First-principles data

With rev-vdW-DF2, we obtain for tetragonal Ge2Ni11Se4 [#99] (-2.4% (001) biaxial strain) a calculated energy band gap of 0.00 eV.
Calculations on theta-CuGa2 [P4/mmm] (+1.5% biaxial strain in the (001) plane) with DFT-PBEsol (remark: without LO-TO splitting) yield a top zone-centre optical mode of 249 1/cm.
Calculations on alpha-trisilicon tetranitride [#159] (-3% biaxial strain parallel to (0001), zero out-of-plane strain) with DFT-PBE yield a mean nearest-neighbor separation of 1.710 Å, a shortest N–neighbor distance in the first coordination shell of 1.702 Å and a maximum first-shell bond length around nitrogen of 1.733 Å.
Calculations on trigonal S2Se3Te3Ti4 [#156] with optB88-vdW (remark: doubtful: it includes the strain energy of another functional's geometry) yield a formation energy of -0.96 eV per atom.
Calculations on rhombohedral Au3Ba2O8Sb3 [#155] with DFT-PBE (remark: doubtful) yield a shortest Sb–neighbor distance in the first coordination shell of 2.148 Å.
Calculations on Ti4Ni3P8 [P-4m2] (-0.8% biaxial strain in the (001) plane) with DFT-PBE yield a V/N of 13.6 A^3/atom.
Calculations on MgAlCH [P4/mmm] (+0.75% uniaxial strain along [110]) with SevenNet-0 (machine-learned potential) (remark: doubtful: it relaxed to a cell whose proportions differ from the given one's by over 8%) yield a frequency of the lowest Γ-point optical mode (negative values denote imaginary frequencies) of 180.6 1/cm.
With DFT-PBEsol, we obtain for rhombohedral FeMn2Te3 [#155] a calculated energy band gap of 0.00 eV.
With DFT-PBEsol, we obtain for rhombohedral C2Ge2Si3Zr [#160] (at 4 GPa) a unit-cell parameter a of 3.035 Å, a c lattice constant of 43.27 Å, a ρ of 4.975 g/cm^3, a mean nearest-neighbor separation of 2.118 Å, a shortest Si–neighbor distance in the first coordination shell of 1.835 Å and a maximum first-shell bond length around silicon of 2.642 Å.
Calculations on NaEuZn2 [P4/mmm] with DFT-PBE (remark: not the ground state; doubtful) yield an average band velocity magnitude at EF of 3.594 10⁵ m/s and a spin polarisation of the electronic states near the Fermi level of 18.02 %.
With MACE-MPA-0 (machine-learned potential), we obtain for monoclinic MgO3Ru [#15] (remark: without LO-TO splitting) a top zone-centre optical mode of 604 1/cm.
With DFT-PBE, we obtain for 2H delafossite copper indium oxide (at 8 GPa) a ΔH relative to P4mm of -365.8 meV atom⁻¹.
With DFT-PBEsol, we obtain for trigonal BeCd3S6Zn2 [#156] a me* of 0.17 m0.
With rVV10, we obtain for hexagonal GST225 (-0.8% (0001) biaxial strain) a strain along the (0001) plane normal of 0.799 %.
Calculations on tetragonal AlGa2In2N5 [#119] with DFT-r2SCAN yield a formation energy of -0.56 eV per atom.
With DFT-PBE, we obtain for tetragonal La2O10Ti3Zn [#119] (+0.5% (001) biaxial strain) a V/N of 12.7 A^3/atom.
Calculations on cubic Al4As3Sb [#215] (under uniaxial strain of +3% in the [001] direction) with DFT-PBE yield a ρ of 3.712 g/cm^3, a mean nearest-neighbor separation of 2.533 Å, a shortest As–neighbor distance in the first coordination shell of 2.518 Å, a maximum first-shell bond length around arsenic of 2.521 Å and an average strain perpendicular to the loading direction of -0.915 %.
With DFT-PBE, we obtain for ZnAl2O4 spinel [Fd-3m] (-1.6% biaxial strain in the (001) plane) a strain energy per atom of 4.456 meV atom⁻¹ and a mean in-plane normal stress in the tension-positive convention of -4.422 GPa.
Calculations on monoclinic In2STe [#11] with DFT (LDA) yield a formation energy of -0.35 eV per atom.
With DFT-PBE, we obtain for wurtzite boron nitride (under uniaxial strain of -1.2% in the [1-100] direction) a unit-cell parameter a of 2.533 Å, a c lattice constant of 4.228 Å, a ρ of 3.484 g/cm^3, a mean nearest-neighbor separation of 1.554 Å, a shortest B–neighbor distance in the first coordination shell of 1.554 Å and a maximum first-shell bond length around boron of 1.583 Å. As measured, unstrained BN (wurtzite (B4), P63mc) has a = 2.55, c = 4.215 Å (X-ray powder diffraction). As measured, unstrained BN (wurtzite, P63mc) has a density of 3.52 g/cm³ (powder, X-ray density, X-ray diffraction).
With DFT-PBEsol, we obtain for tetragonal lanthanum orthoniobate [#115] (in the unit cell of YNbO4) a directional harmonic mean hole mass ⟨1/mh*⟩⁻¹ of 1.173 m0.
Calculations on NbSn3S8 [Cmmm] (at 1.5 GPa) with PET-OMat-S (machine-learned potential) yield a V/N of 22.2 A^3/atom.
Calculations on monoclinic LaPTe3 [#11] with DFT-PBE yield a P-site bond length averaged over the 3 nearest neighbours of 2.534 Å.
With DFT-PBEsol, we obtain for rhombohedral AlAsGa3Sb3 [#160] a bulk modulus of 56 GPa.